Computed values

Crystal, Symmetry, Case, Theory, Remark, Result
bare hexagonal La₂O₃(0001), -, "ordered monolayer of the sulfonic acid C8H18O3S (R-SO3H → RSO3* + H*, R = octyl, H* on a surface anion), molecular coverage 4.99 nm⁻², 2 per periodic cell", BEEF-vdW on rev-vdW-DF2 geometries, not checked against measurements; includes a rearrangement of the surface, "per-molecule reaction energy ΔEr (from the uncoated surface and gaseous reactant, ΔEr < 0 favorable) -1.67 eV"
α-Al2O3, R-3c, "F on O's site next to a vacancy of O, net spin 0 μB at charge +3 and 1 μB at charge +2, in a metastable form at charge +2", r2SCAN + one-dimensional multiphonon theory with HSE06 coupling, "the pair isn't bound at some charges; the repulsion is overstated; such values missed their lab check badly, and real capture can be far faster", "direct multiphonon hole capture cross-section at 300 K, charge state +2 2.8e-22 cm²"
"wz-CdSe (P6_3mc) with 1.39% Al substitution on the Cd sublattice, 2.4×10²⁰ cm⁻³", -, "ordered doping with neutral centers, lattice parameters constrained to undoped r2SCAN+rVV10 values, excluding spin-orbit coupling", LAK on r2SCAN geometries, the same calculation in HSE06 missed its lab check, "optical band gap widening of the undoped host with the same number of electrons in the rigid-band model 0.829 eV; electron effective mass from the plasma frequency (undoped host, rigid bands, same n) 0.269 mₑ; unscreened plasma frequency ħω_p (rigid-band model of the undoped host, same electron density) 1.12 eV"
clean RuAl(110), -, "C atom (in C8H12Pt; bonded to H and 2 C, and to Ru of the surface; C-C 1.46 to 1.47 Å, C-surface Ru 2.33 Å) of reacted Pt(MeCp)Me3 (split into C8H12Pt (on Al and Ru), CH3 (on Al and Ru) and H (on Ru)), adsorbed at a surface density of 1.00 × 10¹⁴ per cm²", r2SCAN ΔSCF on r2SCAN+rVV10 geometries, not checked against measurements; other products may be lower, "core-level C 1s binding-energy shift (relative to C bonded to H, 2 C and Pt in gaseous Pt(MeCp)Me3, a mean over 2 such atoms, after adding the adsorbate-free surface's work function) -1.83 eV; initial-state part of the C 1s shift (relative to C bonded to H, 2 C and Pt in gaseous Pt(MeCp)Me3, a mean over 2 such atoms, after adding the adsorbate-free surface's work function) 0.60 eV; final-state (screening) part of the C 1s shift (relative to C bonded to H, 2 C and Pt in gaseous Pt(MeCp)Me3, a mean over 2 such atoms, after adding the adsorbate-free surface's work function) -2.43 eV"